[r2SCAN+rVV10] OH-functionalized amorphous SiO2 at 4.1 OH/nm², etch step (*O)2SiF2 + CH2F2(g) → (*O)SiF3 + *OCH2F (CH2F2 breaking the Si-O back bond; once the site has reacted with 1 HF), 1.45 nm² slab cell, reaction at the Si with starting bonds of 1.57 and 1.58 Å to F and 1.60 and 1.61 Å to O, of which the 1.61 Å one is cleaved (remark: one patch of a glass that a learned potential made; one site of one small amorphous model; the surface is metastable, as it has a lower form): Si-F distance at the transition state (a bond that the reaction forms) = 1.69 Å, O-C distance at the transition state (a bond that the reaction forms) = 2.30 Å, scissile F–C bond length in the transition structure = 2.26 Å, scissile Si–O bond length in the transition structure = 1.72 Å, lower limit of the transition-state imaginary vibrational frequency = 251 cm^-1